Simulation summary

vdW-DF2 gives AlMe2(OiPr) adsorbed on bare RuAl(110) (intact molecule, surface coverage 1.00 nm^-2) (remark: at best metastable, as a reacted form is lower in r2SCAN+rVV10) a shortest Al(adsorbate)-Ru(surface) bond length of 2.60 Å.
vdW-DF2 gives AlCl3 adsorbed on bare Ru(10-10) (coverage 1.09 per nm², intact) a shortest Al(adsorbate)-Ru(surface) bond length of 2.54 Å.